Computed values

PBEsol ΔSCF on r2SCAN+rVV10 geometries run on α-cristobalite SiO2(101) with 4.9 Q³ silanols/nm², surface O atom (bonded to Si, and to Hf of the adsorbate; 0.4 Å below the adsorbate-free surface's top heavy atom) beside the adsorbed product of the step O-Hf(C5H5)(NMe2)2* + N2H4 → O-Hf(C5H5)(NMe2)(NHNH2)* + HNMe2 (earlier: HfCp(NMe2)3 binds at O-H and loses NMe2 as HNMe2), coverage 0.61 per nm² (remark: its lab check passed, but had no case like this; the product may have lower forms) finished: binding energy Eb of the oxygen 1s level with respect to the vacuum level of the surface without adsorbates (calibrated to one measured line) = 536.53 eV, O 1s binding energy shift relative to the substrate peak = -1.41 eV
PBEsol ΔSCF on r2SCAN+rVV10 geometries run on hydroxylated m-ZrO2(-111) at a bridging OH coverage of 4.5 nm⁻², O atom (in C9H17N2O3Zr; bonded to H and O; accepting an H bond from O, donating an H bond to O) of the adsorbed product of the step O-Zr(C5H5)(NMe2)2* + O3 → O-Zr(C5H5)(NMe2)(NMeCH2-OOOH)* (earlier: ZrCp(NMe2)3 binds at O-H and loses NMe2 as HNMe2), coverage 0.75 per nm² (remark: its lab check passed, but had no case like this; the product may have lower forms; less sure, as electrons probably drifted into a level that the hole pulls down) finished: binding energy Eb of the oxygen 1s level with respect to the vacuum level of the surface without adsorbates (calibrated to one measured line) = 538.36 eV, O 1s binding energy shift relative to the substrate peak = 3.53 eV
HSE06 ΔSCF on r2SCAN+rVV10 geometries run on fluorinated wurtzite ZnO(10-10) slab, 11.9 F per nm², O atom (bonded to Mo, and to Zn of the surface; one of 2 alike) of intact adsorbed MoO2Cl2, coverage 0.75 per nm² (remark: its lab check passed, but had no case like this; the surface is metastable, as it has a lower form; partly dissociated, with a bond stretched by over 18%; at best metastable, as a reacted form is lower; a bond of the surface opens) finished: binding energy Eb of the oxygen 1s level with respect to the vacuum level of the surface without adsorbates (calibrated to one measured line) = 537.77 eV, O 1s binding energy shift relative to the substrate peak = 0.52 eV
PBEsol ΔSCF on r2SCAN+rVV10 geometries run on hydroxylated hexagonal La2O3(0001) (10.0 OH/nm²), surface O atom (bonded to H and 2 La, and to Ta of the adsorbate; 0.1 Å above the adsorbate-free surface's top heavy atom) beside the adsorbed product of the step O-Ta(NtBu)(NEt2)2* + H2O → O-Ta(NtBu)(NEt2)(OH)* + HNEt2 (earlier: Ta(NtBu)(NEt2)3 binds at O-H and loses NEt2 as HNEt2), coverage 0.83 per nm² (remark: its lab check passed, but had no case like this; one of several forms of this termination; the surface is metastable, as it has a lower form; the product may have lower forms; a little less sure, as it converged slowly) finished: binding energy Eb of the oxygen 1s level with respect to the vacuum level of the surface without adsorbates (calibrated to one measured line) = 534.75 eV
HSE06 ΔSCF on r2SCAN+rVV10 geometries run on a-HfO2 with OH coverage of 6.7 nm⁻², surface O atom (bonded to H and Hf, and to Sn of the adsorbate; level with the adsorbate-free surface's top heavy atom; one of 2 alike) beside intact adsorbed SnCl4, coverage 0.84 per nm² (remark: its lab check passed, but had no case like this; one small patch, and a learned potential made the glass) finished: binding energy Eb of the oxygen 1s level with respect to the vacuum level of the surface without adsorbates (calibrated to one measured line) = 536.59 eV, O 1s binding energy shift relative to the substrate peak = 2.24 eV
r2SCAN ΔSCF on r2SCAN+rVV10 geometries run on Ru(0001), with a quarter layer of O in hcp hollows (2×2), O atom (bonded to C, and to Ru of the surface; accepting an H bond from O) of intact adsorbed 2,2,6,6-tetramethyl-3,5-heptanedione (enol), coverage 0.57 per nm² (remark: its lab check passed, but had no case like this) finished: O 1s BE (vs. EF, one-point calibration to experiment) = 531.28 eV
HSE06 ΔSCF on r2SCAN+rVV10 geometries run on Ge(100)-(2×1), with one OH and one H on each dimer, and every OH on the same side of the row, surface O atom (bonded to Ge, and to Ti of the adsorbate; level with the adsorbate-free surface's top heavy atom) beside the adsorbed product of the step O-H* + Ti(NMe2)4 → O-Ti(NMe2)3* + HNMe2, coverage 0.78 per nm² (remark: its lab check passed, but had no case like this; the product may have lower forms) finished: binding energy Eb of the oxygen 1s level with respect to the vacuum level of the surface without adsorbates (calibrated to one measured line) = 534.75 eV
RPBE ΔSCF on r2SCAN+rVV10 geometries run on structurally distorted (100)-oriented cubic TaN with a bare surface, O atom (bonded to C and Si, and to Ta of the surface; O-C 1.44 Å, O-Si 1.70 Å, O-surface Ta 2.23 Å) of intact adsorbed Si(OEt)4, coverage 0.65 per nm² (remark: its lab check passed, but had no case like this; the thin slab distorts; the surface is metastable, as it has a lower form; the slab is probably too thin, so it may be 0.4 eV off; the hole is probably overscreened in this small cell) finished: O 1s BE (vs. EF, one-point calibration to experiment) = 533.84 eV
HSE06 ΔSCF on r2SCAN+rVV10 geometries run on bare bixbyite Y2O3(111), surface O atom (bonded to H and 3 Y; 0.2 Å above the adsorbate-free surface's top heavy atom) beside reacted MeOH (split into CH3O (on Y) and H (on O)), coverage 0.52 per nm² (remark: its lab check passed, but had no case like this; other products may be lower) finished: binding energy Eb of the oxygen 1s level with respect to the vacuum level of the surface without adsorbates (calibrated to one measured line) = 536.46 eV, O 1s binding energy shift relative to the substrate peak = 2.71 eV
PBEsol ΔSCF on r2SCAN geometries run on amorphous Al2O3 sandwiched between TaN(001) electrodes with 4.8 additional O atoms/nm², added O atom (bonded to 1 Ta at 1.77 Å and 1 Al at 1.91 Å with an angle of 168°; 2.0 Å into the amorphous Al2O3 from the electrode's outer plane) at interstitial O (2.0 Å into the amorphous Al2O3 from the electrode's outer plane) in a stack (remark: atoms' shifts narrowly missed their lab check; one small model of the interface; the stack has a lower, rebuilt form; includes a wider rearrangement of the stack; atoms move off their sites; the oxide's binding energies are probably too high) finished: Fermi-level-referenced O 1s binding energy (calibrated with one measured line) = 530.55 eV
PBEsol ΔSCF on r2SCAN+rVV10 geometries run on bare GaN(10-10), O atom (bonded to O, and to Ga of the surface) of intact adsorbed O2, coverage 1.01 per nm² (remark: its lab check passed, but had no case like this; less sure, as electrons probably drifted into a level that the hole pulls down) finished: binding energy Eb of the oxygen 1s level with respect to the vacuum level of the surface without adsorbates (calibrated to one measured line) = 536.06 eV
r2SCAN ΔSCF on r2SCAN+rVV10 geometries run on hydroxylated rutile-phase SnO2(110) with 4.7 on-top OH and 4.7 bridging OH per square nanometre, surface O atom (bonded to H and Sn, and to Ga of the adsorbate; donating an H bond to O; 0.1 Å above the adsorbate-free surface's top heavy atom) beside the adsorbed product of the step O-GaEt2* + H2O → O-GaEt(OH)* + C2H6 (earlier: GaEt3 binds at O-H and loses Et as C2H6), coverage 0.78 per nm² (remark: its lab check passed, but had no case like this; the product may have lower forms) finished: binding energy Eb of the oxygen 1s level with respect to the vacuum level of the surface without adsorbates (calibrated to one measured line) = 537.45 eV, O 1s binding energy shift relative to the substrate peak = 1.45 eV, O 1s BE shift from the substrate line (initial-state part only) = 0.49 eV, relaxation contribution to the O 1s chemical shift with respect to the substrate peak = 0.96 eV